Relaxed structures from a DFT study of Ga on Ir's site at the 1/2⟨110⟩ 60° dislocation in Ir (Fm-3m)

They can include metastable forms and reference structures, such as a clean host or a free molecule. Learned potentials proposed many of the starting structures, and made any amorphous part.

The defect in the dipole's cell (GaIr629), relaxed in PBEsol with the first 417 atoms held:
630
Lattice="41.2196 0 -0.6772 1.2199 26.5685 0.7014 0 0 8.1259" pbc="T T T"
Ir 34.02 0.874 -0.262
Ir 29.19 1.041 -0.292
Ir 24.336 1.26 -0.314
Ir 38.848 0.854 -0.192
Ir 35.643 3.057 -0.193
Ir 30.854 3.17 -0.224
Ir 26.027 3.374 -0.24
Ir 32.51 5.323 -0.163
Ir 27.737 5.492 -0.171
Ir 22.82 5.698 -0.175
Ir 40.429 3.069 -0.131
Ir 37.247 5.254 -0.142
Ir 24.94 7.872 -0.109
Ir 20.484 8.04 -0.073
Ir 26.536 10.019 -0.053
Ir 16.011 7.983 0.024
Ir 21.998 10.23 -0.01
Ir 23.564 12.403 0.025
Ir 17.475 10.246 0.074
Ir 19.005 12.484 0.07
Ir 15.953 14.682 0.139
Ir 20.551 14.695 0.09
Ir 22.118 16.889 0.12
Ir 12.946 10.178 0.213
Ir 14.444 12.432 0.158
Ir 11.351 14.57 0.23
Ir 23.715 19.074 0.159
Ir 25.382 21.24 0.206
Ir 11.497 7.925 0.259
Ir 9.859 12.287 0.304
Ir 27.056 23.379 0.269
Ir 28.732 25.497 0.338
Ir 23.893 25.694 0.313
Ir 8.376 9.992 0.387
Ir 5.27 12.09 0.448
Ir 6.76 14.384 0.36
Ir 2.274 7.549 0.544
Ir 6.922 7.704 0.468
Ir 3.773 9.811 0.503
Ir 2.463 0.949 0.604
Ir 3.997 3.19 0.607
Ir 0.762 5.301 0.563
Ir 5.506 5.436 0.586
Ir 7.292 1.122 0.678
Ir 8.803 3.365 0.669
Ir 10.305 5.602 0.677
Ir 12.145 1.304 0.775
Ir 17.028 1.386 0.948
Ir 13.699 3.519 0.879
Ir 21.9 1.357 1.022
Ir 18.641 3.585 1.041
Ir 36.431 0.846 1.119
Ir 31.609 0.943 1.074
Ir 26.766 1.15 1.052
Ir 33.252 3.097 1.143
Ir 28.447 3.265 1.122
Ir 23.597 3.489 1.104
Ir 15.245 5.711 1.092
Ir 38.034 3.048 1.187
Ir 34.88 5.274 1.2
Ir 39.614 5.263 1.228
Ir 30.131 5.398 1.186
Ir 25.317 5.599 1.183
Ir 20.22 5.746 1.175
Ir 27.206 7.746 1.238
Ir 18.258 8.008 1.315
Ir 22.705 7.995 1.259
Ir 24.265 10.141 1.319
Ir 2.131 25.277 1.271
Ir 19.733 10.259 1.379
Ir 21.284 12.469 1.398
Ir 22.851 14.649 1.43
Ir 5.482 23.209 1.39
Ir 6.988 25.452 1.382
Ir 13.752 7.978 1.495
Ir 15.216 10.219 1.49
Ir 16.726 12.467 1.462
Ir 13.652 14.636 1.533
Ir 18.251 14.704 1.465
Ir 24.428 16.827 1.468
Ir 15.171 16.891 1.512
Ir 19.802 16.921 1.481
Ir 12.038 19.034 1.535
Ir 16.707 19.131 1.51
Ir 21.382 19.122 1.511
Ir 8.789 21.141 1.481
Ir 13.537 21.285 1.504
Ir 18.272 21.353 1.531
Ir 10.291 23.387 1.456
Ir 15.081 23.522 1.514
Ir 11.82 25.629 1.454
Ir 12.154 12.372 1.579
Ir 9.054 14.484 1.645
Ir 10.546 16.768 1.584
Ir 7.398 18.868 1.626
Ir 23.007 21.306 1.554
Ir 24.653 23.467 1.613
Ir 19.867 23.557 1.579
Ir 16.652 25.742 1.564
Ir 21.483 25.749 1.647
Ir 9.222 7.81 1.74
Ir 10.664 10.097 1.656
Ir 7.565 12.187 1.735
Ir 5.95 16.577 1.71
Ir 26.309 25.604 1.682
Ir 6.079 9.893 1.807
Ir 0.049 0.886 1.904
Ir 1.602 3.119 1.934
Ir 3.131 5.362 1.928
Ir 4.603 7.618 1.871
Ir 4.875 1.031 1.997
Ir 6.399 3.274 1.99
Ir 7.892 5.521 1.958
Ir 9.719 1.218 2.072
Ir 11.224 3.461 2.081
Ir 14.583 1.353 2.225
Ir 19.468 1.397 2.347
Ir 16.165 3.555 2.34
Ir 12.782 5.647 2.277
Ir 34.02 0.874 2.447
Ir 29.19 1.041 2.416
Ir 24.336 1.26 2.395
Ir 21.138 3.581 2.435
Ir 38.848 0.854 2.517
Ir 35.643 3.057 2.515
Ir 30.854 3.17 2.485
Ir 26.027 3.374 2.469
Ir 32.51 5.323 2.546
Ir 27.737 5.492 2.538
Ir 17.706 5.741 2.507
Ir 22.82 5.698 2.534
Ir 40.429 3.069 2.577
Ir 37.247 5.254 2.567
Ir 24.94 7.872 2.6
Ir 20.484 8.04 2.636
Ir 16.011 7.983 2.732
Ir 26.536 10.019 2.656
Ir 21.998 10.23 2.698
Ir 23.564 12.403 2.733
Ir 4.559 25.355 2.693
Ir 17.475 10.246 2.783
Ir 19.005 12.484 2.778
Ir 15.953 14.682 2.848
Ir 20.551 14.695 2.799
Ir 17.486 16.921 2.847
Ir 22.118 16.889 2.828
Ir 6.395 21.055 2.807
Ir 11.166 21.22 2.848
Ir 7.888 23.301 2.78
Ir 12.688 23.464 2.837
Ir 9.407 25.544 2.772
Ir 12.946 10.178 2.922
Ir 14.444 12.432 2.867
Ir 11.351 14.57 2.938
Ir 12.857 16.839 2.896
Ir 9.711 18.96 2.923
Ir 14.371 19.093 2.871
Ir 19.045 19.142 2.863
Ir 23.715 19.074 2.867
Ir 25.382 21.24 2.915
Ir 15.905 21.333 2.87
Ir 20.639 21.343 2.898
Ir 17.475 23.554 2.904
Ir 14.233 25.7 2.857
Ir 11.497 7.925 2.968
Ir 9.859 12.287 3.013
Ir 8.244 16.68 2.993
Ir 27.056 23.379 2.977
Ir 22.258 23.529 2.953
Ir 28.732 25.497 3.046
Ir 23.893 25.694 3.022
Ir 19.07 25.762 2.969
Ir 8.376 9.992 3.096
Ir 6.76 14.384 3.069
Ir 6.922 7.704 3.177
Ir 3.773 9.811 3.212
Ir 5.27 12.09 3.156
Ir 2.463 0.949 3.312
Ir 3.997 3.19 3.316
Ir 0.762 5.301 3.272
Ir 5.506 5.436 3.295
Ir 2.274 7.549 3.253
Ir 7.292 1.122 3.386
Ir 8.803 3.365 3.377
Ir 10.305 5.602 3.386
Ir 12.145 1.304 3.484
Ir 13.699 3.519 3.587
Ir 17.028 1.386 3.657
Ir 21.9 1.357 3.731
Ir 18.641 3.585 3.749
Ir 36.431 0.846 3.828
Ir 31.609 0.943 3.783
Ir 26.766 1.15 3.761
Ir 28.447 3.265 3.831
Ir 23.597 3.489 3.813
Ir 15.245 5.711 3.801
Ir 38.034 3.048 3.895
Ir 33.252 3.097 3.852
Ir 34.88 5.274 3.908
Ir 39.614 5.263 3.937
Ir 30.131 5.398 3.894
Ir 25.317 5.599 3.892
Ir 20.22 5.746 3.883
Ir 27.206 7.746 3.947
Ir 18.258 8.008 4.023
Ir 22.705 7.995 3.968
Ir 24.265 10.141 4.028
Ir 2.131 25.277 3.98
Ir 19.733 10.259 4.088
Ir 21.284 12.469 4.106
Ir 22.851 14.649 4.139
Ir 5.482 23.209 4.098
Ir 6.988 25.452 4.091
Ir 13.752 7.978 4.203
Ir 15.216 10.219 4.199
Ir 16.726 12.467 4.17
Ir 13.652 14.636 4.241
Ir 18.251 14.704 4.174
Ir 24.428 16.827 4.177
Ir 15.171 16.891 4.221
Ir 19.802 16.921 4.19
Ir 12.038 19.034 4.244
Ir 16.707 19.132 4.218
Ir 21.382 19.122 4.219
Ir 8.789 21.141 4.19
Ir 13.537 21.285 4.213
Ir 18.272 21.353 4.239
Ir 10.291 23.387 4.164
Ir 15.081 23.522 4.222
Ir 11.82 25.629 4.163
Ir 12.154 12.372 4.288
Ir 10.546 16.768 4.292
Ir 7.398 18.868 4.335
Ir 23.007 21.306 4.263
Ir 24.653 23.467 4.322
Ir 19.867 23.557 4.287
Ir 16.652 25.742 4.273
Ir 9.222 7.81 4.449
Ir 10.664 10.097 4.365
Ir 7.565 12.187 4.444
Ir 9.054 14.484 4.353
Ir 5.95 16.577 4.419
Ir 26.309 25.604 4.39
Ir 21.483 25.749 4.355
Ir 6.079 9.893 4.516
Ir 0.049 0.886 4.613
Ir 1.602 3.119 4.642
Ir 3.131 5.362 4.637
Ir 4.603 7.618 4.579
Ir 4.875 1.031 4.705
Ir 6.399 3.274 4.699
Ir 7.892 5.521 4.667
Ir 9.719 1.218 4.78
Ir 11.224 3.461 4.79
Ir 14.583 1.353 4.933
Ir 16.165 3.555 5.048
Ir 12.782 5.647 4.985
Ir 29.19 1.041 5.125
Ir 24.336 1.26 5.103
Ir 19.468 1.397 5.056
Ir 21.138 3.581 5.144
Ir 34.02 0.874 5.156
Ir 38.848 0.854 5.226
Ir 35.643 3.057 5.224
Ir 30.854 3.17 5.194
Ir 26.027 3.374 5.178
Ir 27.737 5.492 5.246
Ir 17.706 5.741 5.216
Ir 22.82 5.698 5.243
Ir 40.429 3.069 5.286
Ir 32.51 5.323 5.254
Ir 37.247 5.254 5.275
Ir 24.94 7.872 5.308
Ir 20.484 8.04 5.344
Ir 16.011 7.983 5.441
Ir 26.536 10.019 5.365
Ir 21.998 10.23 5.407
Ir 23.564 12.403 5.442
Ir 4.559 25.355 5.402
Ir 17.475 10.246 5.492
Ir 19.005 12.484 5.487
Ir 20.551 14.695 5.508
Ir 22.118 16.889 5.537
Ir 6.395 21.055 5.516
Ir 7.888 23.301 5.489
Ir 12.688 23.464 5.546
Ir 9.407 25.544 5.481
Ir 12.946 10.178 5.63
Ir 14.444 12.432 5.576
Ir 11.351 14.57 5.647
Ir 15.953 14.682 5.556
Ir 12.857 16.839 5.605
Ir 17.486 16.921 5.556
Ir 9.711 18.96 5.631
Ir 14.371 19.093 5.58
Ir 19.045 19.142 5.572
Ir 23.715 19.074 5.576
Ir 11.166 21.22 5.557
Ir 25.382 21.24 5.623
Ir 15.905 21.333 5.579
Ir 20.639 21.343 5.607
Ir 17.475 23.554 5.613
Ir 14.233 25.7 5.565
Ir 11.497 7.925 5.676
Ir 9.859 12.287 5.722
Ir 8.244 16.68 5.702
Ir 27.056 23.379 5.686
Ir 22.258 23.529 5.662
Ir 23.893 25.694 5.73
Ir 19.07 25.762 5.678
Ir 8.376 9.992 5.804
Ir 6.76 14.384 5.778
Ir 28.732 25.497 5.755
Ir 6.922 7.704 5.885
Ir 3.773 9.811 5.921
Ir 5.27 12.09 5.865
Ir 2.463 0.949 6.021
Ir 3.997 3.19 6.024
Ir 0.762 5.301 5.981
Ir 5.506 5.436 6.003
Ir 2.274 7.549 5.961
Ir 7.292 1.122 6.095
Ir 8.803 3.365 6.086
Ir 10.305 5.602 6.094
Ir 12.145 1.304 6.192
Ir 13.699 3.519 6.296
Ir 17.028 1.386 6.366
Ir 21.9 1.357 6.439
Ir 36.431 0.846 6.537
Ir 31.609 0.943 6.492
Ir 26.766 1.15 6.47
Ir 28.447 3.265 6.539
Ir 23.597 3.489 6.521
Ir 18.641 3.585 6.458
Ir 15.245 5.711 6.509
Ir 38.034 3.048 6.604
Ir 33.252 3.097 6.561
Ir 34.88 5.274 6.617
Ir 39.614 5.263 6.645
Ir 30.131 5.398 6.603
Ir 25.317 5.599 6.6
Ir 20.22 5.746 6.592
Ir 27.206 7.746 6.655
Ir 18.258 8.008 6.732
Ir 22.705 7.995 6.677
Ir 24.265 10.141 6.737
Ir 2.131 25.277 6.689
Ir 19.733 10.259 6.796
Ir 21.284 12.469 6.815
Ir 22.851 14.649 6.848
Ir 5.482 23.209 6.807
Ir 6.988 25.452 6.799
Ir 13.752 7.978 6.912
Ir 15.216 10.219 6.908
Ir 16.726 12.467 6.879
Ir 18.251 14.704 6.882
Ir 24.428 16.827 6.886
Ir 15.171 16.891 6.929
Ir 19.802 16.921 6.899
Ir 16.707 19.132 6.927
Ir 21.382 19.122 6.928
Ir 8.789 21.141 6.899
Ir 13.537 21.285 6.922
Ir 18.272 21.353 6.948
Ir 10.291 23.387 6.873
Ir 15.081 23.522 6.931
Ir 11.82 25.629 6.871
Ir 12.154 12.372 6.997
Ir 13.652 14.636 6.95
Ir 10.546 16.768 7.001
Ir 7.398 18.868 7.043
Ir 12.038 19.034 6.952
Ir 23.007 21.306 6.971
Ir 24.653 23.467 7.03
Ir 19.867 23.557 6.996
Ir 16.652 25.742 6.982
Ir 10.664 10.097 7.074
Ir 9.054 14.484 7.062
Ir 5.95 16.577 7.128
Ir 26.309 25.604 7.099
Ir 21.483 25.749 7.064
Ir 9.222 7.81 7.158
Ir 6.079 9.893 7.224
Ir 7.565 12.187 7.153
Ir 0.049 0.886 7.322
Ir 3.131 5.362 7.346
Ir 4.603 7.618 7.288
Ir 4.875 1.031 7.414
Ir 1.602 3.119 7.351
Ir 6.399 3.274 7.407
Ir 7.892 5.521 7.376
Ir 9.719 1.218 7.489
Ir 11.224 3.461 7.498
Ir 14.583 1.353 7.642
Ir 12.782 5.647 7.694
Ir 19.468 1.397 7.765
Ir 16.165 3.555 7.757
Ir 21.138 3.581 7.852
Ir 17.706 5.741 7.925
Ir 4.559 25.355 8.11
Ir 6.395 21.055 8.225
Ir 7.888 23.301 8.198
Ir 9.407 25.544 8.19
Ir 12.857 16.839 8.313
Ir 17.486 16.921 8.265
Ir 9.711 18.96 8.34
Ir 14.371 19.093 8.289
Ir 19.045 19.142 8.28
Ir 11.166 21.22 8.266
Ir 15.905 21.333 8.287
Ir 20.639 21.343 8.316
Ir 12.688 23.464 8.254
Ir 17.475 23.554 8.321
Ir 14.233 25.7 8.274
Ir 8.244 16.68 8.411
Ir 22.258 23.529 8.371
Ir 19.07 25.762 8.387
Ir 34.147 7.499 -0.119
Ir 38.822 7.467 -0.116
Ir 29.502 7.642 -0.119
Ir 35.733 9.694 -0.086
Ir 40.367 9.702 -0.112
Ir 31.117 9.816 -0.073
Ir 37.291 11.901 -0.066
Ir 38.815 14.138 -0.055
Ir 40.333 16.381 -0.075
Ir 41.802 18.627 -0.055
Ir 32.691 11.976 -0.034
Ir 28.118 12.182 -0.007
Ir 34.267 14.147 0.001
Ir 29.711 14.35 0.036
Ga 35.821 16.345 0.027
Ir 25.146 14.571 0.064
Ir 31.293 16.506 0.083
Ir 26.729 16.74 0.108
Ir 32.869 18.642 0.141
Ir 37.308 18.599 0.094
Ir 28.342 18.902 0.158
Ir 35.236 20.874 0.218
Ir 30.178 21.047 0.212
Ir 40.237 20.885 0.267
Ir 36.835 23.019 0.34
Ir 31.898 23.157 0.287
Ir 3.662 16.477 0.446
Ir 38.465 25.215 0.426
Ir 33.594 25.282 0.365
Ir 2.17 14.211 0.516
Ir 41.78 23.074 0.463
Ir 0.67 11.953 0.552
Ir 36.484 7.468 1.238
Ir 41.159 7.496 1.234
Ir 31.818 7.557 1.234
Ir 33.42 9.733 1.277
Ir 38.052 9.678 1.257
Ir 28.818 9.904 1.288
Ir 34.992 11.922 1.307
Ir 39.589 11.915 1.263
Ir 30.401 12.073 1.335
Ir 36.542 14.122 1.327
Ir 41.099 14.162 1.254
Ir 38.061 16.357 1.324
Ir 3.972 20.985 1.345
Ir 25.841 12.299 1.363
Ir 31.988 14.239 1.374
Ir 27.432 14.466 1.406
Ir 33.566 16.406 1.415
Ir 39.549 18.621 1.397
Ir 29.014 16.631 1.452
Ir 35.078 18.602 1.495
Ir 30.621 18.784 1.508
Ir 26.037 19 1.514
Ir 32.643 20.935 1.568
Ir 37.773 20.86 1.59
Ir 27.77 21.151 1.565
Ir 29.472 23.273 1.631
Ir 39.318 23.041 1.739
Ir 34.339 23.054 1.659
Ir 36.028 25.219 1.744
Ir 31.16 25.386 1.704
Ir 4.465 14.287 1.794
Ir 40.909 25.242 1.844
Ir 1.461 9.747 1.895
Ir 2.971 12.011 1.86
Ir 1.385 16.411 1.885
Ir 2.838 18.654 1.852
Ir 1.475 20.936 2.418
Ir 34.148 7.499 2.59
Ir 38.822 7.468 2.595
Ir 29.502 7.641 2.589
Ir 35.733 9.689 2.622
Ir 40.367 9.701 2.596
Ir 31.114 9.809 2.637
Ir 37.293 11.895 2.641
Ir 40.337 16.378 2.626
Ir 32.694 11.983 2.675
Ir 28.118 12.182 2.702
Ir 38.818 14.136 2.654
Ir 34.268 14.162 2.708
Ir 29.709 14.348 2.744
Ir 35.818 16.357 2.74
Ir 41.805 18.631 2.652
Ir 3.045 23.114 2.666
Ir 25.147 14.571 2.773
Ir 31.287 16.509 2.79
Ir 26.73 16.74 2.818
Ir 37.307 18.569 2.789
Ir 32.856 18.645 2.859
Ir 28.341 18.903 2.867
Ir 35.231 20.89 2.936
Ir 30.179 21.048 2.92
Ir 40.236 20.88 2.979
Ir 31.898 23.158 2.996
Ir 5.105 18.754 3.079
Ir 36.838 23.022 3.05
Ir 38.464 25.215 3.134
Ir 33.594 25.282 3.073
Ir 2.171 14.212 3.223
Ir 3.661 16.476 3.155
Ir 41.777 23.073 3.171
Ir 0.67 11.952 3.26
Ir 36.484 7.468 3.946
Ir 41.159 7.497 3.943
Ir 31.818 7.558 3.943
Ir 33.42 9.737 3.984
Ir 38.048 9.694 3.966
Ir 28.818 9.905 3.998
Ir 34.994 11.925 4.015
Ir 39.593 11.915 3.971
Ir 30.402 12.074 4.043
Ir 36.546 14.126 4.04
Ir 41.103 14.156 3.961
Ir 38.08 16.352 4.045
Ir 25.841 12.3 4.071
Ir 31.988 14.242 4.084
Ir 27.432 14.468 4.115
Ir 33.558 16.409 4.125
Ir 39.546 18.613 4.105
Ir 3.972 20.983 4.054
Ir 29.03 16.629 4.161
Ir 35.085 18.584 4.187
Ir 30.617 18.788 4.219
Ir 26.038 19.001 4.223
Ir 32.648 20.941 4.277
Ir 37.764 20.854 4.292
Ir 27.771 21.152 4.274
Ir 29.471 23.273 4.34
Ir 39.314 23.04 4.447
Ir 34.349 23.052 4.367
Ir 31.159 25.386 4.412
Ir 4.465 14.287 4.502
Ir 36.027 25.219 4.454
Ir 1.461 9.748 4.603
Ir 2.972 12.011 4.568
Ir 1.368 16.411 4.596
Ir 2.838 18.651 4.559
Ir 40.906 25.241 4.553
Ir 1.477 20.936 5.126
Ir 34.148 7.499 5.298
Ir 38.821 7.469 5.299
Ir 29.502 7.641 5.297
Ir 35.733 9.689 5.332
Ir 40.367 9.702 5.305
Ir 31.113 9.809 5.344
Ir 37.295 11.89 5.346
Ir 40.341 16.377 5.341
Ir 32.693 11.984 5.386
Ir 28.118 12.182 5.411
Ir 38.823 14.132 5.358
Ir 34.268 14.163 5.423
Ir 35.826 16.351 5.44
Ir 41.802 18.631 5.364
Ir 3.047 23.114 5.375
Ir 29.709 14.348 5.455
Ir 25.146 14.571 5.481
Ir 31.29 16.51 5.506
Ir 26.73 16.74 5.524
Ir 37.304 18.575 5.519
Ir 32.867 18.645 5.558
Ir 28.34 18.903 5.577
Ir 35.208 20.881 5.646
Ir 30.179 21.047 5.629
Ir 40.236 20.883 5.687
Ir 31.898 23.158 5.704
Ir 5.104 18.754 5.788
Ir 36.829 23.016 5.755
Ir 38.459 25.213 5.843
Ir 33.594 25.282 5.783
Ir 2.171 14.211 5.933
Ir 3.66 16.476 5.861
Ir 41.779 23.073 5.88
Ir 0.67 11.953 5.97
Ir 36.484 7.468 6.655
Ir 41.158 7.497 6.651
Ir 31.817 7.557 6.651
Ir 33.42 9.733 6.691
Ir 38.051 9.679 6.677
Ir 28.818 9.905 6.707
Ir 34.993 11.922 6.724
Ir 39.589 11.914 6.682
Ir 36.55 14.101 6.734
Ir 41.1 14.161 6.671
Ir 30.4 12.074 6.75
Ir 25.841 12.3 6.78
Ir 31.989 14.239 6.794
Ir 27.432 14.466 6.823
Ir 33.571 16.401 6.844
Ir 38.071 16.352 6.756
Ir 39.546 18.619 6.815
Ir 3.973 20.984 6.762
Ir 29.014 16.632 6.87
Ir 35.096 18.575 6.91
Ir 30.622 18.783 6.925
Ir 26.037 19 6.931
Ir 32.643 20.936 6.985
Ir 37.77 20.866 6.996
Ir 27.77 21.152 6.982
Ir 29.472 23.273 7.049
Ir 34.338 23.054 7.08
Ir 31.16 25.386 7.121
Ir 4.464 14.287 7.211
Ir 39.319 23.043 7.156
Ir 36.026 25.218 7.162
Ir 1.461 9.747 7.311
Ir 2.971 12.011 7.277
Ir 1.384 16.411 7.304
Ir 2.838 18.653 7.268
Ir 40.908 25.242 7.261
Ir 1.477 20.935 7.835
Ir 3.046 23.114 8.083
Ir 5.105 18.754 8.496
